DFT results

| compound | space group | theory | remark | ω_max(Γ) [cm^-1] |
|---|---|---|---|---|
| NiCu4Al2 | Cm | SevenNet-0 (machine-learned potential) | without LO-TO splitting | 345 |
| Fe3Ni2 | Pmna | PET-OMat-S (machine-learned potential) | without LO-TO splitting | 311 |
| MnPbTeO6 | P312 | MACE-MPA-0 (machine-learned potential) | not the ground state; without LO-TO splitting | 625 |
| AuAgBiSe3 | P21/m | PET-OMAD-S (machine-learned potential) | without LO-TO splitting | 206 |